orthorhombic Nb3S2 (space group Pnma) was studied in r²SCAN+rVV10, where its theoretical density equals 7.25 g/cm^3, its ΔE vs. competing phases equals 78 meV/atom, its cohesive energy equals 6.17 eV atom⁻¹ and its total DOS at the Fermi energy equals 0.43 per eV per atom.
orthorhombic PrAgAs2 (space group Pnma) was studied in r²SCAN, where its theoretical density equals 7.43 g/cm^3, its ΔE vs. competing phases equals -14 meV/atom and its total DOS at the Fermi energy equals 0.12 per eV per atom.
monoclinic SrVO2(PO4) (space group P21/c) was studied in r²SCAN, where its theoretical density equals 3.86 g/cm^3, its ΔE vs. competing phases equals -11 meV/atom and its cohesive energy equals 5.81 eV atom⁻¹.
monoclinic Mg3Se2S (space group Cc) was studied in r²SCAN, where its theoretical density equals 2.91 g/cm^3, its ΔE vs. competing phases equals 18 meV/atom and its cohesive energy equals 3.71 eV atom⁻¹.
orthorhombic Ti3ZnN (space group Cmcm) was studied in r²SCAN, where its theoretical density equals 5.48 g/cm^3, its ΔE vs. competing phases equals -24 meV/atom, its cohesive energy equals 5.06 eV atom⁻¹ and its total DOS at the Fermi energy equals 0.66 per eV per atom.
Within r²SCAN, hexagonal Cr3AlC2 (space group P-6m2) (non-spin-polarized) is found to have a theoretical density of 5.67 g/cm^3, a cohesive energy of 4.81 eV atom⁻¹ and a total DOS at the Fermi energy of 1.107 per eV per atom.
orthorhombic ScSiH (space group Cmcm) was studied in r²SCAN, where its theoretical density equals 3.29 g/cm^3, its ΔE vs. competing phases equals 23 meV/atom, its cohesive energy equals 4.32 eV atom⁻¹ and its total DOS at the Fermi energy equals 0.17 per eV per atom.
orthorhombic LaInO3 (space group Pnma) was studied in r²SCAN, where its theoretical density equals 7.12 g/cm^3, its ΔE vs. competing phases equals -31 meV/atom and its cohesive energy equals 5.77 eV atom⁻¹.